[SevenNet-0+D3(BJ) (machine-learned potential)] B2PN [No. 8]: enthalpy of formation = -0.4 eV per atom
[revPBE] GaVC2 [P63mc], (11-20) surface, 8.2 Å film (remark: doubtful: it includes the strain energy of another functional's geometry): specific surface energy = 1.6 J/m2
[PBEsol] Cd3ZnTe3Se [R3m]: compression modulus = 47 GPa
[PBE] Fe5PtNi4 [No. 47], (110) facet, 6.3 Å film: vacuum work function = 4.9 eV